IrP2 [P21/c], (010) surface, ending in P over Ir, from the bulk band edges
functional: DFT-r2SCAN
electron affinity: 5.14 eV

strontium copper tungsten oxide (Sr$_2$CuWO$_6$) [I4/m, tetragonal], (001) face, outermost layer O, subsurface 2 Sr, from the bulk band edges
functional: DFT-r2SCAN
electron affinity: 2.79 eV

barium niobium nitride (Ba$_2$NbN$_3$) [C2/c, monoclinic], (001) face, outermost layer N, subsurface Ba, from the bulk band edges
functional: DFT-HSE06
electron affinity: 1.46 eV

AgGaO2 [Pna21], (110) surface, ending in Ag over Ag and O, from the bulk band edges
functional: DFT-HSE06
electron affinity: 4.51 eV

F$_2$KNO(100) surface [Pnma, orthorhombic], outermost layer N, subsurface O, from the bulk band edges
functional: DFT-HSE06
electron affinity: 2.34 eV

silver cadmium aluminum selenide (AgCd$_2$AlSe$_4$) [I-42m, tetragonal], (001) face, outermost layer half a layer of Cd, subsurface 2 Se, from the bulk band edges
functional: DFT-HSE06
electron affinity: 4.18 eV

F$_6$Ge$_2$Mn(10-1) surface [P2$_1$/c, monoclinic], outermost layer F, subsurface F and F, from the bulk band edges
functional: r²SCAN+U
electron affinity: 2.15 eV

thortveitite (Sc2Si2O7) [C2/m], (111) surface, ending in O over ScO, from the bulk band edges
functional: DFT-HSE06
electron affinity: 1.66 eV

potassium terbium copper sulfide (KTb$_2$CuS$_4$) [Cmcm, orthorhombic], (001) face, outermost layer KCuS, subsurface S, from the bulk band edges
functional: DFT-r2SCAN
remark: 4f levels left out
electron affinity: 3.24 eV

ordered CuAlSe$_{1.5}$S$_{0.5}$(20-1) surface [C2, monoclinic], outermost layer Cu, subsurface S, from the bulk band edges
functional: DFT-r2SCAN
electron affinity: 3.60 eV

K4Nb2Si8O23 [P-1], (110) surface, ending in O over K, KO, Si and O, from the bulk band edges
functional: DFT-r2SCAN
electron affinity: 2.20 eV

Gd4Al4O11 [Pm], (001) surface, ending in 2 O over Gd and Al2O, from the bulk band edges
functional: DFT-r2SCAN
electron affinity: 2.63 eV

cubic perovskite CsF$_3$Hg(210) surface, outermost layer half a layer of CsF, subsurface HgF$_2$, from the bulk band edges
functional: DFT-HSE06
electron affinity: 3.98 eV

NO$_3$PSr$_2$(101) surface [Pnma, orthorhombic], outermost layer 2 O, subsurface Sr, from the bulk band edges
functional: DFT-r2SCAN
electron affinity: 0.07 eV

osmium bromide (OsBr$_4$) [Pbca, orthorhombic], (011) face, outermost layer Br, subsurface Br, OsBr$_3$ and OsBr$_3$, from the bulk band edges
functional: DFT-HSE06
electron affinity: 5.74 eV

As$_2$Se$_3$(100) surface [Pnma, orthorhombic], outermost layer Se, subsurface AsSe, from the bulk band edges
functional: DFT-HSE06
electron affinity: 4.21 eV

F$_2$Mn$_3$O$_4$Si(100) surface [Pnma, orthorhombic], outermost layer 2 F, subsurface MnO, from the bulk band edges
functional: r²SCAN+U
electron affinity: 2.95 eV

C$_2$MnO$_6$Sr(01-12) surface [R-3, rhombohedral], outermost layer half a layer of O, subsurface C, O, half a layer of O and SrMn, from the bulk band edges
functional: DFT-HSE06
electron affinity: 1.73 eV

FLaSe(0001) surface [P6$_3$/mmc, hexagonal], outermost layer half a layer of LaF, subsurface Se, from the bulk band edges
functional: DFT-HSE06
electron affinity: 1.99 eV

CaBi2PdO6 [R3], (10-14) surface, ending in O over 2 O, from the bulk band edges
functional: DFT-HSE06
electron affinity: 2.45 eV

SrCu2GeS4 [P3221], (10-10) surface, ending in S over Ge, from the bulk band edges
functional: DFT-HSE06
electron affinity: 3.12 eV

ordered Mg$_{0.5}$Cd$_{0.5}$GeAs$_2$(101) surface [I-4, tetragonal], outermost layer half a layer of As, subsurface Mg, from the bulk band edges
functional: r²SCAN+rVV10
electron affinity: 3.93 eV

calcium iron oxide (Ca$_2$Fe$_3$O$_8$) [P-1, triclinic], (01-1) face, outermost layer O, subsurface O and Ca, from the bulk band edges
functional: r²SCAN+U
electron affinity: 4.99 eV

magnesium zinc platinum oxide (MgZnPtO$_4$) [Imma, orthorhombic], (001) face, outermost layer Zn, subsurface 2 O, from the bulk band edges
functional: DFT-HSE06
electron affinity: 2.94 eV

Cl$_5$K$_2$ORe(100) surface [Pnma, orthorhombic], outermost layer half a layer of Cl, subsurface Cl, from the bulk band edges
functional: r²SCAN+rVV10
electron affinity: 4.57 eV

potassium lithium yttrium fluoride (KLiYF$_5$) [P2$_1$/c, monoclinic], (100) face, outermost layer KF, subsurface F, from the bulk band edges
functional: DFT-r2SCAN
electron affinity: 0.04 eV

arsenopyrite-type RuSbTe [P21/c], (010) surface, ending in SbTe over 2 Ru, from the bulk band edges
functional: DFT-HSE06
electron affinity: 4.05 eV

CsN3O4 [Pca21], (010) surface, ending in Cs over O, O and N, from the bulk band edges
functional: DFT-r2SCAN
electron affinity: 2.75 eV

tetragonal BaO$_4$W(101) surface, outermost layer Ba, subsurface O, from the bulk band edges
functional: DFT-HSE06
electron affinity: 0.33 eV

chromium titanium tungsten oxide (CrTiWO$_6$) [P4$_2$nm, tetragonal], (110) face, outermost layer 3 O, subsurface Cr$_2$Ti$_2$W$_2$O$_6$, from the bulk band edges
functional: r²SCAN+U
electron affinity: 4.98 eV

C18H12F4MnN2O6 [P-1], (10-1) surface, ending in H over CN (out of CNF), CH (out of CH2O2F), CH, C, C (out of CH) and 2 H, from the bulk band edges
functional: DFT-HSE06
electron affinity: 3.20 eV

sodium selenide (Na$_2$Se$_2$) [P6$_3$/mmc, hexagonal], (0001) face, outermost layer half a layer of Na, subsurface Se, from the bulk band edges
functional: r²SCAN+rVV10
electron affinity: 2.75 eV